{"formula": "SiO2/Si(001) interface", "case": "O atom (bonded to 2 Si at 1.62 to 1.63 Å with an angle of 129°; 4.1 Å from the defect's centre; 2.1 Å into the amorphous SiO2 from the interface) at an O dangling bond (backed by one Si) with added CH3 (charge 0; 4.8 Å into the amorphous SiO2 from the interface) in a stack", "xc": "r²SCAN ΔSCF on HSE06 geometries", "remark": "atoms' shifts narrowly missed their lab check; one small model of the interface", "core-level O 1s binding-energy shift (relative to the same atom without the defect) [eV]": -0.33}
{"formula": "amorphous In-Ga-Zn oxide (In:Ga:Zn = 2:1:3)", "case": "O atom (neighbours Zn at 1.91 Å (which has 4 O), Zn at 1.91 Å (4 O), In at 2.02 Å (5 O)), defect-free, quenched sample 5", "xc": "LAK ΔSCF on r²SCAN geometries", "remark": "not checked against measurements; a learned potential made the glass", "core-level O 1s binding-energy shift (relative to its element's mean in the defect-free film) [eV]": -0.57}
{"formula": "amorphous HfO2 on amorphous InGaZn4O7", "case": "O atom (bonded to 1 H at 1.00 Å and 2 Hf at 2.07 to 2.21 Å; bonded to the added H; 2.2 Å into the amorphous HfO2 from the interface) at an O vacancy with added 2 H (charge +4; 1.8 Å into the amorphous HfO2 from the interface) in a stack", "xc": "HSE06 ΔSCF", "remark": "atoms' shifts narrowly missed their lab check; one small model of the interface; includes a wider rearrangement of the stack; the passivant doesn't stay bonded at the defect", "core-level O 1s binding-energy shift (relative to the same atom without the defect) [eV]": 2.38}
{"formula": "clean Pt(111)", "case": "O atom (bonded to C; O-C 1.14 Å; one of 3 alike) of intact adsorbed Mo(CO)6, surface coverage 0.94 nm⁻²", "xc": "RPBE ΔSCF on r²SCAN+rVV10 geometries", "remark": "not checked against measurements; at best metastable, as a reacted form is lower; a charge-transfer final state, so the main line may lie higher", "core-level O 1s binding-energy shift (relative to O bonded to C in gaseous hexacarbonylmolybdenum, after adding the adsorbate-free surface's work function) [eV]": -1.73}
{"formula": "tetragonal SrTiO3", "sg": "I4/mcm", "case": "Mo on Ti's site, charge +2, atom: O with 1 Mo at 1.90 Å, 1 Ti at 2.08 Å and 4 Sr at 2.71 to 2.92 Å, 1.9 Å from the defect", "xc": "PBEsol ΔSCF on r²SCAN geometries", "remark": "such values missed their lab check", "core-level O 1s binding-energy shift (relative to the same site in the perfect crystal) [eV]": 0.47, "core-level O 1s binding-energy shift (relative to the mean over O's sites in the perfect crystal) [eV]": 0.47}
{"formula": "α-SnO", "sg": "P4/nmm", "case": "In on Sn's site next to Y on Sn's site, charge 0, atom: O with 3 Sn at 2.20 to 2.21 Å and 1 In at 2.34 Å, 2.3 Å from the defect", "xc": "PBEsol ΔSCF on r²SCAN geometries", "remark": "such values missed their lab check", "core-level O 1s binding-energy shift (relative to the perfect crystal) [eV]": -0.14}
{"formula": "amorphous InGaZnO_x (In/Ga/Zn molar ratio 1/3/6)", "case": "O atom (of those within 4 Å) whose 1s level changes most at an O vacancy holding two H (charge 0)", "xc": "HSE06 ΔSCF on r²SCAN geometries", "remark": "not checked against measurements; a learned potential made the glass; some sites include a lasting rearrangement of the glass", "core-level O 1s binding-energy shift (relative to its element's mean in the defect-free film, mean over 8 sites) [eV]": 0.13, "core-level O 1s binding-energy shift (relative to its element's mean in the defect-free film, lowest of 8 sites) [eV]": -0.62, "core-level O 1s binding-energy shift (relative to its element's mean in the defect-free film, highest of 8 sites) [eV]": 0.67, "scatter (1σ) of the core-level O 1s binding-energy shift (over 8 sites) [eV]": 0.45}
{"formula": "hydroxylated hexagonal La2O3(0001) with a surface OH concentration of 10.0 × 10¹⁴ cm⁻²", "case": "O atom (in C2H3O2; bonded to C, and to La of the surface; accepting an H bond from O) of the adsorbed product of the step OH* + AcOH → OAc* + H2O, surface coverage 0.83 nm⁻²", "xc": "HSE06 ΔSCF on r²SCAN+rVV10 geometries", "remark": "not checked against measurements; one of several forms of this termination; the surface is metastable, as it has a lower form; the product may have lower forms; a little less sure, as it converged slowly", "core-level O 1s binding-energy shift (relative to O bonded to C in gaseous AcOH) [eV]": -2.50}
{"formula": "amorphous InGaZnO_x (In/Ga/Zn molar ratio 1/3/2)", "case": "O atom (neighbours Ga at 1.85 Å (which has 4 O), Zn at 1.90 Å (4 O), Zn at 1.91 Å (4 O)), pristine, quenched model 6", "xc": "LAK ΔSCF on r²SCAN geometries", "remark": "not checked against measurements; a learned potential made the glass", "core-level O 1s binding-energy shift (relative to its element's mean in the defect-free film) [eV]": 0.25}
{"formula": "GeO2/Ge(110) interface", "case": "O atom (bonded to 2 Ge at 1.74 to 1.77 Å with an angle of 132°; 3.3 Å from the defect's centre; 0.6 Å into the amorphous GeO2 from the interface) at a Ge dangling bond (backed by three Ge) (charge 0; spin moment 1 μB; 0.9 Å into the Ge from the interface) in a stack", "xc": "HSE06 ΔSCF", "remark": "atoms' shifts narrowly missed their lab check; one small model of the interface; the mean of any spin-split line", "core-level O 1s binding-energy shift (relative to the same atom without the defect) [eV]": -0.04}
{"formula": "amorphous InGaZnO_x (In/Ga/Zn molar ratio 2/3/1)", "case": "O atom (neighbours Ga at 1.90 Å (which has 5 O), Ga at 1.98 Å (4 O), In at 2.11 Å (5 O), Zn at 2.20 Å (5 O); 2.47 Å from the defect) at an O vacancy (charge 0; the missing O was bonded to 2 In and 2 Ga; nearest metals Ga at 1.6 Å, In at 1.8 Å, In at 2.5 Å, Ga at 2.8 Å and Zn at 2.9 Å)", "xc": "LAK ΔSCF on r²SCAN geometries", "remark": "not checked against measurements; a learned potential made the glass", "core-level O 1s binding-energy shift (relative to its element's mean in the defect-free film) [eV]": 0.41}
{"formula": "SiO2 on 4H-SiC(0001) and (000-1)", "case": "O atom (bonded to 2 Si at 1.61 to 1.62 Å with an angle of 156°; 3.1 Å from the defect's centre; 2.0 Å into the amorphous SiO2 from the interface at the C face (000-1) of 4H-SiC) at a C dangling bond (backed by three Si) with P in place of the C (charge 0; 0.3 Å into the 4H-SiC from the interface at the C face (000-1) of 4H-SiC) in a stack", "xc": "r²SCAN ΔSCF on HSE06 geometries", "remark": "atoms' shifts narrowly missed their lab check; one small model of the interface", "core-level O 1s binding-energy shift (relative to the mean line inside the amorphous SiO2 without the defect) [eV]": -0.39}
{"formula": "buckled-dimer Si0.5Ge0.5(100)p(2×2) surface without adsorbates", "case": "O atom (bonded to H and C, and to Si of the surface) of intact adsorbed iPrOH, surface coverage 0.82 nm⁻²", "xc": "r²SCAN ΔSCF on r²SCAN+rVV10 geometries", "remark": "not checked against measurements; one random arrangement of the alloy", "core-level O 1s binding-energy shift (relative to O bonded to H and C in gaseous iPrOH) [eV]": 0.84, "initial-state part of the O 1s shift (relative to O bonded to H and C in gaseous iPrOH) [eV]": 3.64, "final-state (screening) part of the O 1s shift (relative to O bonded to H and C in gaseous iPrOH) [eV]": -2.80}
{"formula": "a-Ga2O3", "case": "O atom (neighbours Ga at 1.89 Å (which has 5 O), Ga at 1.90 Å (4 O), Ga at 1.99 Å (5 O), Ga at 2.10 Å (4 O); 3.97 Å from the defect) at an O vacancy holding one H (charge -1; as H on metal; the missing O was bonded to 3 Ga; nearest metals Ga at 1.6 Å, Ga at 1.9 Å, Ga at 2.1 Å, Ga at 3.2 Å and Ga at 3.4 Å)", "xc": "r²SCAN ΔSCF", "remark": "not checked against measurements; a learned potential made the glass; metals trap two of the electrons; without the cell's charged background, about 0.2 eV higher per unit of positive charge", "core-level O 1s binding-energy shift (relative to its element's mean in the defect-free film) [eV]": 0.66}
{"formula": "amorphous indium-zinc oxide (2:1 In:Zn)", "case": "O atom (neighbours In at 2.04 Å (which has 5 O), In at 2.10 Å (5 O), In at 2.20 Å (5 O); 2.56 Å from the defect) at an O vacancy holding one H (charge +1; as H on metal; the missing O was bonded to 3 In and 1 Zn; nearest metals In at 2.3 Å, In at 2.4 Å, In at 2.4 Å, Zn at 2.7 Å and In at 2.9 Å)", "xc": "LAK ΔSCF on r²SCAN geometries", "remark": "not checked against measurements; a learned potential made the glass; the structure isn't a minimum in HSE06; includes a lasting rearrangement of the glass; without the cell's charged background, about 0.2 eV higher per unit of positive charge", "core-level O 1s binding-energy shift (relative to its element's mean in the defect-free film) [eV]": -0.32}
{"formula": "amorphous Ga-Zn oxide (Ga:Zn = 5:1)", "case": "O atom (neighbours Ga at 1.87 Å (which has 4 O), Ga at 1.89 Å (4 O), Ga at 2.03 Å (5 O), Zn at 2.49 Å (5 O)), defect-free, quenched sample 8", "xc": "LAK ΔSCF on r²SCAN geometries", "remark": "not checked against measurements; a learned potential made the glass", "core-level O 1s binding-energy shift (relative to its element's mean in the defect-free film) [eV]": 0.02}
{"formula": "amorphous SiO2 with an amorphous Al2O3 overlayer", "case": "O atom (bonded to 2 Al at 1.68 to 1.74 Å with an angle of 125°; 2.1 Å from the defect's centre; 1.7 Å into the amorphous Al2O3 from the interface) at an O vacancy (charge +2; 0.5 Å into the amorphous Al2O3 from the interface) in a stack", "xc": "HSE06 ΔSCF", "remark": "atoms' shifts narrowly missed their lab check; one small model of the interface; includes a wider rearrangement of the stack", "core-level O 1s binding-energy shift (relative to the mean line inside the amorphous Al2O3 without the defect) [eV]": -1.00}
{"formula": "ordered Hf0.5Zr0.5O2", "sg": "Pc, No. 7", "case": "substitutional W impurity at the Hf site paired with a substitutional La impurity at the Zr site, polar orthorhombic phase, Hf and Zr in alternate (001) planes, charge +1, atom: O with 1 W at 1.84 Å, 1 Hf at 2.36 Å and 1 Zr at 2.39 Å, 1.8 Å from the defect", "xc": "HSE06 ΔSCF on r²SCAN geometries", "remark": "such values missed their lab check", "core-level O 1s binding-energy shift (relative to the same site in the perfect crystal) [eV]": 1.17, "core-level O 1s binding-energy shift (relative to the mean over O's sites in the perfect crystal) [eV]": 0.93}
{"formula": "amorphous Al2O3 with an amorphous ZrO2 overlayer", "case": "O atom (bonded to 4 Zr at 2.04 to 2.30 Å; 2.4 Å from the defect's centre; 6.0 Å into the amorphous ZrO2 from the other interface) at an O vacancy (charge +1; spin moment 1 μB; 5.7 Å into the amorphous ZrO2 from the interface) in a stack", "xc": "r²SCAN ΔSCF on HSE06 geometries", "remark": "atoms' shifts narrowly missed their lab check; one small model of the interface; the mean of any spin-split line", "core-level O 1s binding-energy shift (relative to the mean line inside the amorphous ZrO2 without the defect) [eV]": 0.86}
{"formula": "SiO2 on Si0.5Ge0.5(001) pseudomorphic to Si", "case": "O atom (bonded to 2 Si at 1.60 to 1.64 Å with an angle of 145°; 3.2 Å from the defect's centre; 0.8 Å into the amorphous SiO2 from the interface) at a Si dangling bond (backed by two Si and one Ge, a model of the Pb1 centre) (charge -1; 0.7 Å into the Si0.5Ge0.5 from the interface) in a stack", "xc": "HSE06 ΔSCF", "remark": "atoms' shifts narrowly missed their lab check; one small model of the interface; the alloy is an ordered stand-in", "core-level O 1s binding-energy shift (relative to the same atom without the defect) [eV]": -0.72}
{"formula": "amorphous InGaZnO4 with an amorphous SiO2 overlayer", "case": "O atom (bonded to 1 Ga at 1.89 Å, 1 Zn at 2.07 Å and 1 In at 2.07 Å; 2.8 Å from the defect's centre; 2.5 Å into the amorphous InGaZnO4 from the interface) at an O vacancy with added N (charge -1; at the interface) in a stack", "xc": "HSE06 ΔSCF", "remark": "atoms' shifts narrowly missed their lab check; one small model of the interface; includes a wider rearrangement of the stack", "core-level O 1s binding-energy shift (relative to the mean line inside the amorphous InGaZnO4 without the defect) [eV]": -0.72}
{"formula": "amorphous indium-zinc oxide (1:2 In:Zn)", "case": "O atom (neighbours Zn at 1.97 Å (which has 4 O), Zn at 2.01 Å (4 O), In at 2.15 Å (6 O), Zn at 2.20 Å (4 O); 3.18 Å from the defect) at an O vacancy (charge 0; the missing O was bonded to 2 In and 2 Zn; nearest metals In at 1.7 Å, Zn at 2.1 Å, Zn at 2.4 Å, In at 2.6 Å and Zn at 3.2 Å)", "xc": "HSE06 ΔSCF on r²SCAN geometries", "remark": "not checked against measurements; a learned potential made the glass; it may ionize in a larger cell", "core-level O 1s binding-energy shift (relative to its element's mean in the defect-free film) [eV]": -0.07}
{"formula": "amorphous indium-gallium oxide (1:5 In:Ga)", "case": "random atom, defects: none", "xc": "LAK ΔSCF on r²SCAN geometries", "remark": "not checked against measurements; a learned potential made the glass", "core-level O 1s binding-energy shift (relative to its element's mean in the defect-free film, mean over 64 sites) [eV]": -0.02, "core-level O 1s binding-energy shift (relative to its element's mean in the defect-free film, lowest of 64 sites) [eV]": -0.87, "core-level O 1s binding-energy shift (relative to its element's mean in the defect-free film, highest of 64 sites) [eV]": 0.97, "scatter (1σ) of the core-level O 1s binding-energy shift (over 64 sites) [eV]": 0.38, "core-level O 1s binding-energy shift (relative to its element's mean in the defect-free film, mean over the 37 sites where it's bonded to 3 Ga) [eV]": 0.07, "core-level O 1s binding-energy shift (relative to its element's mean in the defect-free film, mean over the 21 sites where it's bonded to 1 In and 2 Ga) [eV]": -0.13}
{"formula": "MgO", "case": "substitutional F impurity at the O site paired with a substitutional F impurity at the O site, charge 0, atom: O with 6 Mg at 2.04 to 2.17 Å, 3.4 Å from the defect", "xc": "PBEsol ΔSCF on r²SCAN geometries", "remark": "such values missed their lab check", "core-level O 1s binding-energy shift (relative to the perfect crystal) [eV]": -0.49}